Computed values

NaAgCl2 (P-3m1), -0.75% biaxial strain in the (0001) plane by PBEsol => electron effective mass 0.39 m_0
ordered Hf0.5Ti0.5O2 (Cmmm, no. 65) by PBEsol => theoretical band gap 2.14 eV [lab value: Hf0.5Ti0.5O2 (orthorhombic, Pbcn): optical gap = 3.42 eV (film, as deposited, indirect allowed transition, XPS Hf:Ti 0.48:0.52, optical absorption)]
Sc2InGaO6 (P-3m1, no. 164), (0001) biaxial strain, ε = +1.6% by PBEsol => lattice strain Δd/d0 of the (0001) planes -1.079 %
cubic lead hafnate (Pm-3m, no. 221), input space group Pmmm, No. 47 by PBEsol => ΔHf -2.60 eV atom⁻¹